DFT results

Substitutional Be in cubic diamond (C) (charge +1, spin 3/2, about Td symmetry, nucleus: C with 3 C at 1.51 Å and 1 Be at 1.70 Å, 1.7 Å from the atom with the most spin, mean of 4 alike) was studied in HSE06, where its A(¹³C) principal value (smallest in magnitude) equals 4.21 MHz, its intermediate-magnitude principal value of the ¹³C hyperfine tensor equals 4.21 MHz, its ¹³C hyperfine principal value Azz (largest in magnitude) equals 40.2 MHz and its core polarisation term of the ¹³C isotropic HFCC equals -14.2 MHz. The complex formed by B replacing Si and Al replacing Si in 3C-SiC (space group F4̄3m) (3C polytype, charge -1, spin 1/2, about Cs symmetry, nucleus: C with 1 B at 1.69 Å, 2 Si at 1.89 Å and 1 Al at 2.12 Å, with the most spin) was studied in HSE06, where its A(¹³C) principal value (smallest in magnitude) equals -1.73 MHz, its intermediate-magnitude principal value of the ¹³C hyperfine tensor equals -1.91 MHz, its ¹³C hyperfine principal value Azz (largest in magnitude) equals 114 MHz and its core polarisation term of the ¹³C isotropic HFCC equals -44.5 MHz.